{"compound": "C13H12N2O2", "space_group": "P-1, triclinic", "system": "at p = 3 GPa", "method": "r²SCAN+D3(BJ)", "computed direct gap Eg,dir [eV]": 2.358}
{"compound": "La2Ag3Al", "space_group": "Fmmm", "system": "+2.25% shear strain between [001] and [010]", "method": "r2SCAN", "computed VBM–CBM gap [eV]": 0.00}
{"compound": "Y2PdMn3Al4", "space_group": "P-4m2", "method": "PBEsol", "net magnetic moment μ [Bohr magnetons per atom]": 0.86}
{"compound": "C10H9NO2", "space_group": "P21", "method": "r²SCAN+D3(BJ)", "remark": "without LO-TO splitting", "ω_max(Γ) [cm⁻¹]": 3205}